Task: estimate the r2SCAN, quasi-harmonic to first order result for Cu8Rh (space group #139).
Answer: average Grüneisen parameter at room temperature (r2SCAN) 2.09 and r2SCAN thermal pressure coefficient at room temperature 6.99 MPa/K